First-principles data

| Formula | Space group | System | Functional | Remark | Result | measured |
|---|---|---|---|---|---|---|
| delafossite CuScO2 | R-3m, No. 166 | - | PET-OMAD-S (machine-learned potential) | without LO-TO splitting | maximum zone-center phonon frequency (no LO-TO splitting) 687 1/cm | - |
| gallium nitride GaN | - | at 3 GPa | HSE06@PBE | - | calculated minimum direct energy gap 3.323 eV | GaN (P63mc) at ambient pressure: band gap 3.5 eV (bulk) |